ωB97M-V/SMD//B3LYP-D4 with no outer waters run on [Ni(NH3)3(H2O)3]³⁺ in aqueous solution, octahedral, doublet finished: lowest Wiberg bond order from Ni to ammonia = 0.42, highest Wiberg bond order from Ni to ammonia = 0.47, lowest Wiberg bond order from Ni to water = 0.18, highest Wiberg bond order from Ni to water = 0.25